DFT results

LAK on r2SCAN geometries predicts that a Ga atom (bonded to 4 O at 1.79 to 1.88 Å) in glassy InGaZnO4 (defect-free, quenched sample 5) (remark: such values missed their lab check; a learned potential made the glass) has a quadrupole coupling C_Q of ⁷¹Ga of 19.1 MHz.